Formula & Space group & Functional & Tm 5d partial density of states at the Fermi level per eV per Tm atom & Cu 3d partial density of states at the Fermi level per eV per Cu atom & Si 3p partial density of states at the Fermi level per eV per Si atom \\
\hline
Cu4 Si4 Tm3 & Immm & r2SCAN meta-GGA & 0.33 & 0.083 & 0.16 \\